First-principles data

formula, symmetry, functional, remark, Δa/a (%) per 1% ΔV/V, percent change in lattice parameter c per 1% change in volume
Y3N2, R-3m, r2SCAN+rVV10, "In frozen waves, with the same functional and other k-points, the mode nearest to the one at 250 cm⁻¹ lies at 194, so that frequency is doubtful; In frozen waves, with the same functional and other k-points, the mode nearest to the one at 344 cm⁻¹ lies at 377, so that frequency is doubtful", 0.29, 0.42
CuAu-ordered CuInS2, -, r2SCAN meta-GGA, -, 0.32, 0.36